Computed values

Cu(P(CH3)3)Cp adsorbed on Cu(111); rev-vdW-DF2; shortest Cu(adsorbate)–Cu(surface) bond length: 2.54 Å; intramolecular Cu–P bond length of the adsorbed species: 2.25 Å; longest intra-adsorbate C-P bond length: 1.84 Å; length of the longest C-C bond within the adsorbed species: 1.46 Å; intramolecular Cu–C bond length of the adsorbed species: 2.05 Å